Simulation summary

According to DFT (PBE), Pb6S5Se (P-3m1, #164) has a lattice parameter a of 4.269 angstrom, a unit-cell parameter c of 20.92 angstrom, a crystallographic density D_x of 7.453 g/cc, a ⟨d_NN⟩ of 3.012 angstrom and a closest atom–atom distance of 3.004 angstrom. According to DFT (PBE), a Ga atom occupying an In lattice site (Ga_In) in ordered Al0.5In0.5 (R-3m, #166) (sublattice concentration 1/16) has a lattice parameter a of 3.164 angstrom and a mean distance between the dopant and its 12 nearest neighbours of 3.064 angstrom. At the DFT (PBEsol) level, fluorite calcium fluoride shows a lattice parameter a of 5.420 angstrom. In the lab, it shows a = 5.46 Å (fluorite, 298 K). According to DFT (PBEsol), a Na atom occupying a Hf lattice site (Na_Hf) in cubic Laves phase HfW2 (sublattice concentration 1/8) has a lattice parameter a of 7.544 angstrom, a mean distance between the dopant and its 16 nearest neighbours of 3.173 angstrom and a relative change in volume per atom of 0.102 %.